Simulation summary

Ga2AlB2P5 (Cm)
functional: PET-OMAD-S+D3(BJ) (machine-learned potential)
cell volume per atom: 15.8 Å³ per atom

Zn₂MgO₃ (No. 38), Cu replacing Zn (Cu_Zn) (site 3 of 4), 1 of 8 replaced
functional: MS0
net spin magnetization integrated over the cell: 1 μ_B
maximum site-projected spin moment: 0.684 μ_B

Pd₁₂Mn₃Sb (No. 123)
functional: BEEF-vdW
density of states N(E) averaged over approximately EF ± 0.4 eV: 0.747 states/eV per atom
spin polarization near the Fermi level: 3.53 %
maximum site-projected spin moment: 3.942 μ_B

InAl4As4Sb (R3m), (11-20) surface, 4.1 Å film
functional: r2SCAN
calculated direct band gap: 2.243 eV

Ni₇As₂Te (No. 139)
functional: r2SCAN
cell volume per atom: 13.1 Å³ per atom

SnS2 (Fd-3m), Mg substituting for Sn, 6.25% Mg
functional: PBEsol
remark: doubtful: the moment doesn't fit the electron count, so bands are partly filled on this k-mesh
net spin magnetization integrated over the cell: 1.749 μ_B
maximum site-projected spin moment: 0.157 μ_B

LaZn2In (Pmma), (001) surface, 15.3 Å film
functional: r2SCAN
average nearest-neighbor distance ⟨dNN⟩: 2.800 angstrom
vertical distance between the film's topmost and bottommost nuclei: 12.97 angstrom
shortest interatomic distance d_min: 2.627 angstrom

TlHgKTe (No. 216), (110) slab, slab thickness = 8.5 Å
functional: r2SCAN
remark: doubtful: the cells may differ in a second way, such as a distortion that only some of them made, so their differences needn't come from the stated change
conduction band minimum below the vacuum level: 2.85 eV